First-principles data

- hafnium nitride (Fm3̄m), pure shear stress on the (110) plane in the [11̄0] direction: r2SCAN meta-GGA (remark: not checked against measurements; in r2SCAN an instability sets in before the peak) engineering shear strain γ_m corresponding to the stress maximum 16.2 %